AlV4C2Sb (P-6m2) | r2SCAN | shear modulus 77.9 GPa | Young's modulus 202 GPa | Poisson ratio 0.29 | density 6.13 g/cm³ | hydrostatic bulk modulus 163 GPa | universal anisotropy index 0.11
intermetallic Ca3Ag2InAl6 (R-3m) | r2SCAN | field gradient Vzz (Al) 0.78 ×10²¹ V/m² | field gradient's asymmetry (Al) 0.25 | quadrupole coupling size (Al) 2.75 MHz | highest NQR line (Al) 0.815 MHz
barium bismuth arsenide Ba4BiAs2 (I-42d) | r2SCAN+rVV10 | mean Bader charge (Ba) 1.25 e | mean Bader charge (Bi) -1.54 e | mean Bader charge (As) -1.73 e
herbertsmithite (Cu3ZnO6H6Cl2) | HSE06 | calculated least direct gap 3.92 eV
intermetallic Nb8Ir (Fmmm) | r2SCAN | mean interband ε2 from 800 to 2500 nm 54
Sr3AuIn (C2/m) | r2SCAN | elastic constant (C46) -0.5 GPa
intermetallic Ba3Hg10In (Immm) | r2SCAN | electrons per atom (filled shells, Ba 5p) 6.0 | band centre from the Fermi level (filled shells, Ba 5p) -14.33 eV | electrons per atom (filled shells, Hg 5d) 10 | band centre from the Fermi level (filled shells, Hg 5d) -7.54 eV | electrons per atom (filled shells, In 5s) 1.8 | band centre from the Fermi level (filled shells, In 5s) -5.06 eV
intermetallic ScRuGa2 (Fm-3m) | r2SCAN | electrons per atom (filled shells, Sc 3d) 2.0 | band centre from the Fermi level (filled shells, Sc 3d) -2.50 eV | electrons per atom (filled shells, Ru 4d) 7.5 | band centre from the Fermi level (filled shells, Ru 4d) -1.98 eV | electrons per atom (filled shells, Ga 4s) 1.1 | band centre from the Fermi level (filled shells, Ga 4s) -7.04 eV
tin ditelluride (SnTe2) (P63mc) | r2SCAN+rVV10 (remark: metallic, and in good metals electrons carry most of the heat) | bulk over shear modulus 2.67 | longitudinal sound speed 2.75 km/s | transverse sound speed 1.37 km/s | mean sound speed 1.54 km/s | Debye temperature 145 K | minimum lattice thermal conductivity 0.31 W/(m K)
lead aluminate (PbAl2O4) (Ama2) | r2SCAN | field gradient Vzz (Pb) -30.1 ×10²¹ V/m² | field gradient's asymmetry (Pb) 0.03 | field gradient Vzz (Al) 0.94 ×10²¹ V/m² | field gradient's asymmetry (Al) 0.58 | quadrupole coupling size (Al) 3.33 MHz | highest NQR line (Al) 0.945 MHz
samarium chromium carbide Sm2Cr2C3 (C2/m) | r2SCAN | elastic constant (C11) 233 GPa | elastic constant (C12) 93.9 GPa | elastic constant (C13) 98.0 GPa | elastic constant (C22) 219 GPa | elastic constant (C23) 106 GPa | elastic constant (C33) 263 GPa
intermetallic La2ScAg3 (P4/mmm) | r2SCAN | plasma frequency 4.39 eV | rms Fermi velocity 4.47 ×10⁵ m/s | resistivity times mean free path 12.1 ×10⁻¹⁶ Ω m² | lowest plasma frequency 3.49 eV | highest plasma frequency 4.78 eV | resistivity times mean free path along best axis 10.4 ×10⁻¹⁶ Ω m²